CuSiSbS in #160 by MACE-MPA-0+D3(BJ) (machine-learned potential) → shear modulus (Hill average) 25.04 GPa, Young's modulus (Hill average) 66.32 GPa, elastic constant C11 102.0 GPa, elastic constant C12 49.05 GPa, elastic constant C13 32.89 GPa, elastic constant C33 133.7 GPa
Ca2SnBiO6 (calcium tin bismuth oxide) in #146 by MACE-MPA-0 (machine-learned potential) → shear modulus (Hill average) 53.51 GPa, Young's modulus (Hill average) 139.2 GPa, elastic constant C11 206.6 GPa, elastic constant C12 99.48 GPa, elastic constant C13 76.97 GPa, elastic constant C33 148.3 GPa
Pt2GeSi in #26 by MACE-MPA-0 (machine-learned potential) → shear modulus (Hill average) 52.48 GPa, Young's modulus (Hill average) 142.5 GPa, Poisson's ratio (Hill average) 0.357, longitudinal speed of sound in a polycrystal 4.303 km/s, transverse speed of sound in a polycrystal 2.028 km/s, elastic Debye temperature 269.8 K
Cs2ZnSi (cesium zinc silicide) in #63 by PET-MAD-S 1.6 (machine-learned potential) → shear modulus (Hill average) 7.21 GPa, Young's modulus (Hill average) 18.76 GPa, Poisson's ratio (Hill average) 0.300, longitudinal speed of sound in a polycrystal 2.532 km/s, transverse speed of sound in a polycrystal 1.352 km/s, elastic Debye temperature 134.0 K